Calculated properties

With r²SCAN, we obtain for Al6Cu7Rh (space group R3m) a ΔHf of -0.35 eV per atom.
With r²SCAN, we obtain for Ga5ZnMo6C3 (001) (space group Cmc2_1) (slab: large) a fluorine adsorption energy calculated with the r²SCAN functional of -1.36 eV.
Calculations on PdLaGe (space group P6_3/mmc) with r²SCAN yield a magnetic moment per atom of 0.00 μ_B/atom.
With HSE, we obtain for SnCaF6 (space group P-31c) a calculated Eg^dir of 7.81 eV.
Calculations on InCd2Mg6Se9 (space group P1) with HSEsol yield a calculated Eg of 1.17 eV.
With HSE, we obtain for Mo3CrLi4Cs4O16 (space group P-43m) a calculated Eg of 4.70 eV.
With the study of adsorption in HSE06+D4 (starting from r2SCAN's structures), we obtain for the (001) surface of YBi2CuO4Br2 (space group I-4m2) (slab: large) an adsorption energy E_ads of CO calculated using HSE06 with the D4 dispersion correction of -0.92 eV.
With r²SCAN, we obtain for In2VO8As (space group Amm2) a calculated density of 5.01 g cm⁻³, an energy above the lowest-energy combination of other phases of 5 meV/atom and an atomization energy per atom of 4.86 eV per atom.
Calculations on Na10TaGaP6 (space group P21/c) with r²SCAN yield a ΔHf of -0.61 eV per atom.
With r2SCAN+rVV10, we obtain for NbScC2 (space group R-3m) a shear elastic modulus of 178 GPa and an elastic modulus of 428 GPa.
Calculations on Cd7Sb2Te4 (space group C2/c) with r2SCAN+rVV10 yield a ΔHf of -0.33 eV per atom.
With r²SCAN, we obtain for Y2Pd5Si2 (space group P4/mmm) a shear elastic modulus of 58 GPa and an elastic modulus of 152 GPa.
With r²SCAN, we obtain for NiCo2Si6 (space group P-3m1) an average formation energy E_f for a vacancy set of 1.87 eV.
With vdW-DF-cx, we obtain for selenium dioxide (SeO2) (space group P2_1/c) a ΔHf of -0.67 eV per atom. Experiment gives SeO2 (P42/mbc) a formation enthalpy of -225.4 kJ/mol (298 K).
With r²SCAN, we obtain for the (01-11) surface of Cu3Be5Fe2O5 (space group P3m1) (remark: perhaps lowered by a distortion) a γ_surf of 1.54 J/m².
With r²SCAN, we obtain for Bi2HfMg (space group P-3m1) a ΔHf of -0.26 eV per atom.
Calculations on the (20-21) face of manganese monogermanide (MnGe) (space group P6_3/mmc) with r²SCAN yield a WF of 4.41 eV.
Calculations on Al2VGe (110) (space group I4/mmm) with r²SCAN yield a γ_surf of 1.32 J/m².
Calculations on Sn2Sr5O9 (001) (space group P4_2/mnm) with r²SCAN yield a γ_surf of 0.79 J/m².
Calculations on Al3Y5Ca (space group Pnma) with r²SCAN yield a calculated Eg of 0.00 eV.
With r2SCAN+rVV10, we obtain for In3AsP2 (space group Cc) a V/N of 26.3 Å³/atom.
Calculations on β-manganese sulfide with HSE yield a magnetic moment per atom of 0.00 μ_B/atom.
Calculations on Rh2As (space group Fm-3m) with r²SCAN yield a ΔHf of -0.53 eV per atom.
Calculations on lutetium scandate (LuScO3) (space group P6_3cm) with r²SCAN yield a calculated density of 6.86 g cm⁻³, an energy above the lowest-energy combination of other phases of 40 meV/atom and an atomization energy per atom of 7.16 eV per atom.